Crystal  Symmetry  Theory  Density [g/cc]  E_hull (compound itself excluded from the hull) [meV per atom]  Energy of cohesion [eV/atom]
MgZn2Se3  No. 9  r2SCAN+rVV10  4.60  20  3.24